We ran r2SCAN on Ba at the K position (site 2 of 2) in rhombohedral Cl6HgK2Pb in R3 (substitution level 1/6) and found that its substitution energy is -2.03 eV.

We ran rev-vdW-DF2 on the (1 0 0) surface of tetragonal In5Pt in I4/mcm (film 10.5 angstroms in thickness) (remark: doubtful: it includes the strain energy of another functional's geometry) and found that its surface energy γ is 0.64 J m-2.

We ran PBEsol on Ti substituting for Hf in HfTaN2 in P-3m1 (1 in 9) and found that its density of states within about 0.4 eV of the Fermi energy is 0.425 states/eV per atom.

We ran PBEsol on tetragonal ordered ScTiSi0.25Ge0.75 in I4mm and found that its ΔHf is -0.76 eV atom⁻¹.

We ran r²SCAN+SOC on Bi at the Nb position in cubic AlNbRu2 in Fm-3m (substitution level 1/8) and found that its substitution energy is 3.29 eV.

When the (1 0 0) surface of tetragonal GeSc5Te4 in I4/m (film 9.1 angstroms in thickness) is calculated with optPBE-vdW (remark: doubtful: it includes the strain energy of another functional's geometry), the surface energy γ is 0.87 J m-2.

We ran HISS+SOC on the (1 1 0) surface of tetragonal AlBiNi2Ti2 in I-42d (film 10.3 angstroms in thickness) (remark: doubtful: it includes the strain energy of another functional's geometry) and found that its surface energy γ is 1.86 J m-2.

When Nb substituting for In in L12 Pt3In in Pm-3m (1 in 8) is calculated with rMS-RPBEl (remark: doubtful), the substitution energy is -2.21 eV.

We ran PBEsol on the (100) surface of Mn3Fe in I4/mmm (8.7 Å film) (remark: doubtful) and found that its mean NN distance is 2.399 angstrom, its separation of the film's two opposite outermost atomic planes is 7.180 angstrom and its shortest interatomic distance d_min is 2.353 angstrom.

When tetragonal Lu2O7Si2 in P4_32_12 is calculated with r2SCAN, the direction-averaged optical dielectric constant is 3.289, the zero-frequency electronic refractive index (directional average) is 1.813 and the birefringence (ne − no) is -0.014. As measured, Lu2O7Si2 (C2/m) has a refractive index of 1.74 (Ce-doped).

When a neutral Al vacancy (site 1 of 3) in tetragonal Al8RhY2 in P4/mmm (supercell of 33 atoms) is calculated with HSE06, the density of states within about 0.4 eV of the Fermi energy is 0.255 states/eV per atom.

When Ni at the Rh position (next to 4 Rh, 8 Ti and 2 V) in monoclinic Rh5Ti6V in C2/m (substitution level 1/15) is calculated with r²SCAN+rVV10, the substitution energy is 1.10 eV.

When orthorhombic Ag2Fe5NiPt2 in Pmm2 is calculated with HSE06, the density of states within about 0.4 eV of the Fermi energy is 0.372 states/eV per atom, the DOS spin polarization near EF is -49.42 % and the largest on-site spin moment is 3.365 μB.

We ran PBEsol+DMFT on monoclinic Cl4CrLi2 in C2/c (remark: not the ground state) and found that its largest persistent d-electron local moment in the paramagnet is 3.957 μB and its maximum equal-time d-shell moment is 4.006 μB.

We ran r2SCAN on the (11-20) surface of rhombohedral Cl6NaTl2Y in R-3 (film 11.3 angstroms in thickness) and found that its ionization potential is 7.10 eV.

We ran HSE06 on a neutral Sb vacancy (4-fold site) in tetragonal Ba2GaPd4Sb3 in P-4m2 (30-atom supercell, referenced to the pure elements) (remark: doubtful: it includes the strain energy of another functional's geometry) and found that its energy of formation is 2.34 eV.